## GaIn3Sb4(210) surface in P-43m
r2SCAN+rVV10 results
surface energy: 0.70 J/m²

## HfO4Sn in Cmmm
HSEsol results
net magnetic moment μ: 0.00 μB per atom